Simulation summary

At the HSE06 hybrid DFT level, near-interfacial H_i defect in an a-La2O3/a-SiO2 stack (1.8 Å deep in the amorphous La2O3 measured from interface #2, number of bonds: 1 to O for charge +1 e, 3 to La for charge -1 e) (remark: one site in one model; shallow levels aren't counted; includes a wider rearrangement of the stack) shows a stable charge with the Fermi level at the VBM of amorphous La2O3 of 1 e and a stable charge with the Fermi level at the CBM of amorphous La2O3 of -1 e.